Formula & System & Theory & Remark & Result \\
\hline
amorphous oxide with a metal composition of In:Ga:Zn = 2:2:1 & O atom (bonded to 2 Ga and 1 Zn at 1.82 to 1.98 Å), defect-free, quenched sample 4 & HSE06 on r²SCAN geometries & such values missed their lab check; a learned potential made the glass & quadrupole coupling C_Q of ¹⁷O 5.35 MHz \\
reaction 11/2 [Al(N(CH3)2)3]2(g) + 2 TaF5(g) → Ta2Al(s) + 10 Al(N(CH3)2)2F(g) + 13 CH3NCH2(g) + 13/2 H2(g) & - & ωB97M-V with measured sublimation enthalpies and rev-vdW-DF2's formation energy of the solid & this method missed its lab check & reaction enthalpy at 298 K 25.51 eV \\
wurtzite GaN with B on 8.33% of the cation sites & (0001) film at +2% biaxial strain, one quasi-random Ga44B4N48 cell & r²SCAN+rVV10 & not checked against measurements & electromechanical coupling kt² 2.3 % \\
α-AlF$_3$(01$\bar{1}$2), 5c site & reaction Al(C2H5)2* + F* + C2H6(g) → Al(C2H5)3* + HF(g) at a top Al atom (originally bonded to 5 F), 1.92 nm² cell & ωB97M-V//r²SCAN+rVV10 & not checked against measurements; a state may be metastable & reaction energy of the ligand's uptake 2.55 eV \\